{"formula": "platinum palladium nickel silicide PtPd2NiSi4", "sg": "P4mm, #99", "case": "Sb_Si (next to 4 Ni, 1 Pd, 1 Pt and 4 Si), 25% Sb-doped, under -2.4% (001) epitaxial strain", "xc": "PBE", "remark": "doubtful: it relaxed to a cell whose proportions differ from the given one's by over 8%", "electronic density of states near the Fermi level (within about 0.4 eV) [states/eV per atom]": 0.450}
{"formula": "AuAg9In2 intermetallic", "sg": "P4/mmm, #123", "case": "In_Ag^{×} (site 2 of 4), cell size N_atoms = 24", "xc": "LDA", "remark": "doubtful", "electronic density of states near the Fermi level (within about 0.4 eV) [states/eV per atom]": 0.295}
{"formula": "AuGaAl", "sg": "I-4m2", "case": "under +4.5% of biaxial strain in the (001) plane", "xc": "PBEsol", "electronic density of states near the Fermi level (within about 0.4 eV) [states/eV per atom]": 0.299}
{"formula": "nickel monoaluminide", "sg": "R-3m, #166", "case": "C_i^{×}, cell size N_atoms = 32", "xc": "r2SCAN", "electronic density of states near the Fermi level (within about 0.4 eV) [states/eV per atom]": 0.438}
{"formula": "titanium tantalum silicide TiTaSi4", "sg": "F222, #22", "xc": "PBE", "electronic density of states near the Fermi level (within about 0.4 eV) [states/eV per atom]": 0.274}
{"formula": "Ag5CuSn2 intermetallic", "sg": "Pm, #6", "case": "Au_Ag (site 2 of 5), 10% Au-doped, at a (001) biaxial strain of +0.8% (ordered structure's axes)", "xc": "PBEsol", "electronic density of states near the Fermi level (within about 0.4 eV) [states/eV per atom]": 0.265}
{"formula": "Re3Al", "sg": "Cmcm", "xc": "r2SCAN", "electronic density of states near the Fermi level (within about 0.4 eV) [states/eV per atom]": 0.633}
{"formula": "ordered Si0.5Ge0.25Sn0.25", "sg": "P3m1, #156", "case": "Sb_Sn, site fraction 1/9", "xc": "rSCAN", "electronic density of states near the Fermi level (within about 0.4 eV) [states/eV per atom]": 0.127}
{"formula": "Pt3PdGe2Si2", "sg": "Pm", "case": "Al substituting for Si (8-fold site), 1 in 8", "xc": "r2SCAN", "electronic density of states near the Fermi level (within about 0.4 eV) [states/eV per atom]": 0.241}
{"formula": "cobalt ruthenium silicide CoRuSi4", "sg": "P4/mmm, #123", "xc": "PBEsol", "electronic density of states near the Fermi level (within about 0.4 eV) [states/eV per atom]": 0.404}
{"formula": "Ge7C", "sg": "C2/m, #12", "xc": "PBE", "electronic density of states near the Fermi level (within about 0.4 eV) [states/eV per atom]": 0.116}
{"formula": "TiMoN2", "sg": "P-6m2", "case": "Sn substituting for Mo, 25% Sn", "xc": "LDA", "electronic density of states near the Fermi level (within about 0.4 eV) [states/eV per atom]": 0.500}
{"formula": "hafnium tantalum telluride HfTaTe4", "sg": "P2/m, #10", "xc": "LDA", "electronic density of states near the Fermi level (within about 0.4 eV) [states/eV per atom]": 0.501}
{"formula": "ordered PbGe0.5Si0.5", "sg": "Pmm2, #25", "xc": "r2SCAN+SOC", "electronic density of states near the Fermi level (within about 0.4 eV) [states/eV per atom]": 0.356}
{"formula": "ordered Nb3Al0.5In0.5", "sg": "Pm-3, #200", "xc": "r2SCAN", "electronic density of states near the Fermi level (within about 0.4 eV) [states/eV per atom]": 1.185}
{"formula": "Zn3Si2GeP6", "sg": "P31m, #157", "xc": "TPSS", "remark": "doubtful: the average over energy may be far from the value at the Fermi level itself, and can even change the other way", "electronic density of states near the Fermi level (within about 0.4 eV) [states/eV per atom]": 0.185}
{"formula": "hafnium titanium carbide Hf2TiC3", "sg": "P-3m1, #164", "case": "O_i^{×}, cell size N_atoms = 24", "xc": "r2SCAN", "electronic density of states near the Fermi level (within about 0.4 eV) [states/eV per atom]": 0.135}
{"formula": "CaF2-type cobalt disilicide", "case": "Sb_Si, site fraction 1/16", "xc": "optB88-vdW", "electronic density of states near the Fermi level (within about 0.4 eV) [states/eV per atom]": 0.319}
{"formula": "ordered Ta0.8Nb0.2C", "sg": "I4/mmm, #139", "xc": "LDA", "electronic density of states near the Fermi level (within about 0.4 eV) [states/eV per atom]": 0.331}
{"formula": "Si3CGe2", "sg": "P3m1, #156", "case": "Ge_Si^{×} (next to 4 Ge), cell size N_atoms = 24", "xc": "PBEsol", "electronic density of states near the Fermi level (within about 0.4 eV) [states/eV per atom]": 0.147}
{"formula": "WNbSe2Te2", "sg": "P-6m2, #187", "case": "Br_Se, site fraction 1/8", "xc": "rev-vdW-DF2", "electronic density of states near the Fermi level (within about 0.4 eV) [states/eV per atom]": 0.600}
{"formula": "titanium cobalt silicide TiCoSi", "sg": "P31m, #157", "case": "Co_Si^{×} (next to 6 Co and 3 Ti), cell size N_atoms = 27", "xc": "PBE", "electronic density of states near the Fermi level (within about 0.4 eV) [states/eV per atom]": 0.796}
{"formula": "VMoSTe3", "sg": "P3m1", "xc": "LDA", "electronic density of states near the Fermi level (within about 0.4 eV) [states/eV per atom]": 0.454, "DOS spin polarization near EF [%]": -12.85, "maximum site-projected spin moment [Bohr magnetons]": 0.664}
{"formula": "ordered Ta0.5Nb0.5C", "sg": "P-6m2, #187", "case": "V_Ta^{×}, cell size N_atoms = 32", "xc": "PBEsol", "electronic density of states near the Fermi level (within about 0.4 eV) [states/eV per atom]": 0.351}